DFT results

According to r2SCAN+SOC, monoclinic BaSr4Ca8(110) (C2/m) (slab thickness = 5.2 Å) has a DOS within ~0.2 eV of EF of 1.341 states/eV per atom. At the BLYP level, the (110) surface of CrRh4 (I4/m) (8.4 Å film) shows a DOS within ~0.2 eV of EF of 1.506 states/eV per atom, a spin polarisation in the vicinity of the Fermi level of 21.09 % and a largest single-site spin moment (m_max) of 1.936 Bohr magnetons. According to HSE06 hybrid DFT, the (110) surface of ZrAg2In (P4mm) (6.8 Å film) has a DOS within ~0.2 eV of EF of 0.488 states/eV per atom. According to optB86b-vdW, trigonal Y2Pt4InGa (P-3m1) has a DOS within ~0.2 eV of EF of 0.507 states/eV per atom. At the HSE06 hybrid DFT level, hexagonal Hf4C2SbAs(11-20) (P-6m2) (slab thickness = 8.4 Å) shows a DOS within ~0.2 eV of EF of 0.276 states/eV per atom. At the DFT (PBEsol) level, orthorhombic VMo3(010) (Immm) (slab thickness = 6.5 Å) (remark: doubtful) shows a DOS within ~0.2 eV of EF of 1.185 states/eV per atom. According to DFT-LDA, tetragonal ScPt2In(110) (P4/mmm) (slab thickness = 21.9 Å) has a DOS within ~0.2 eV of EF of 0.435 states/eV per atom. At the r2SCAN+rVV10 level, tetragonal Ni2CuAl(100) (I4/mmm) (slab thickness = 5.6 Å) shows a DOS within ~0.2 eV of EF of 0.424 states/eV per atom. According to DFT (PBEsol), tetragonal Pt2AgGa2(100) (P4/mbm) (slab thickness = 7.4 Å) has a DOS within ~0.2 eV of EF of 0.329 states/eV per atom. According to WC, tetragonal Zr4NO(110) (I4_1md) (slab thickness = 8.0 Å) has a DOS within ~0.2 eV of EF of 1.166 states/eV per atom. According to HSE06 hybrid DFT, NiAs-type IrSb has a DOS within ~0.2 eV of EF of 0.365 states/eV per atom and an avg. Fermi velocity vF of 9.412 10⁵ m/s. At the r2SCAN meta-GGA level, tetragonal ScPt2Zn(100) (I-4m2) (slab thickness = 7.6 Å) shows a DOS within ~0.2 eV of EF of 0.517 states/eV per atom. According to DFT (PBEsol), tetragonal BaAg2GaGe(100) (P4/nmm) (slab thickness = 4.5 Å) (remark: doubtful) has a DOS within ~0.2 eV of EF of 0.452 states/eV per atom. At the DFT (PBEsol) level, tetragonal Mo2RuCu (P4mm) shows a DOS within ~0.2 eV of EF of 1.015 states/eV per atom, an avg. Fermi velocity vF of 2.588 10⁵ m/s, an arithmetic mean of the Voigt and Reuss shear moduli of 63.05 GPa, a Hill-averaged Young's modulus of 175.2 GPa, an elastic tensor component C11 of 316.5 GPa and an elastic tensor component C12 of 262.6 GPa. At the DFT-LDA level, the (110) surface of Ba5Ga2Bi5 (C2/m) (4.5 Å film) shows a DOS within ~0.2 eV of EF of 0.419 states/eV per atom. At the rev-vdW-DF2 level, a freestanding sheet of hexagonal PtTe2 (P6_3mc) (3-layer-thick film) shows a DOS within ~0.2 eV of EF of 0.272 states/eV per atom. At the HISS level, tetragonal WMo8(101) (I4/mmm) (slab thickness = 8.9 Å) shows a DOS within ~0.2 eV of EF of 0.506 states/eV per atom. At the r2SCAN+SOC level, orthorhombic Pd2Ge3(001) (Pnma) (slab thickness = 6.3 Å) shows a DOS within ~0.2 eV of EF of 0.451 states/eV per atom. According to r2SCAN+SOC, tetragonal WRu4Al3(100) (I4/mmm) (slab thickness = 8.5 Å) has a DOS within ~0.2 eV of EF of 0.570 states/eV per atom. According to r2SCAN+D3(BJ)+SOC, tetragonal Y5RhAu4 (P4/mmm) has a DOS within ~0.2 eV of EF of 0.551 states/eV per atom. According to optB88-vdW, hexagonal MgGa2(0001) (P6_3/mmc) (slab thickness = 3.4 Å) has a DOS within ~0.2 eV of EF of 1.364 states/eV per atom. According to HISS, the (100) surface of BaPt2Ga2 (P4/nmm) (4.4 Å film) (remark: doubtful) has a DOS within ~0.2 eV of EF of 0.331 states/eV per atom. At the r2SCAN+rVV10 level, trigonal CoPt2Ni3 (P-3m1) shows a DOS within ~0.2 eV of EF of 1.071 states/eV per atom, a spin polarisation in the vicinity of the Fermi level of -70.20 % and a largest single-site spin moment (m_max) of 2.083 Bohr magnetons. According to mBEEF, tetragonal Ir3Co (I4/mmm) has a DOS within ~0.2 eV of EF of 0.874 states/eV per atom, an avg. Fermi velocity vF of 4.262 10⁵ m/s, a spin polarisation in the vicinity of the Fermi level of -1.78 % and a largest single-site spin moment (m_max) of 1.985 Bohr magnetons. According to rMS-RPBEl, a slab cut parallel to the (110) plane of CaP3 (approximately 11 Å thick, with As on the outermost P sites) has a DOS within ~0.2 eV of EF of 0.424 states/eV per atom. According to MS1, BaCuSe2 (P4/nmm) has a DOS within ~0.2 eV of EF of 0.327 states/eV per atom. According to N12, orthorhombic La3Ni2Ge2(010) (Immm) (slab thickness = 8.6 Å) has a DOS within ~0.2 eV of EF of 0.817 states/eV per atom. According to HSE06 hybrid DFT, the (010) surface of MgPd6Ag5 (Cmmm) (18.0 Å film) has a DOS within ~0.2 eV of EF of 0.297 states/eV per atom. At the HSE06 hybrid DFT level, tetragonal SrZn2GeSi (I4mm) shows a DOS within ~0.2 eV of EF of 0.154 states/eV per atom. At the PBEsol+D3(BJ) level, orthorhombic Sr2Ga3 (Fdd2) shows a DOS within ~0.2 eV of EF of 0.582 states/eV per atom. According to r2SCAN+SOC, monoclinic Y2RhSn(010) (P2_1/m) (slab thickness = 3.9 Å) has a DOS within ~0.2 eV of EF of 0.793 states/eV per atom. According to DFT (PBEsol), a (100) film of BaAuNiSn2 (about 9 Å thick (on the ordered crystal's own axes), with Ge for the outermost Sn) has a DOS within ~0.2 eV of EF of 0.669 states/eV per atom.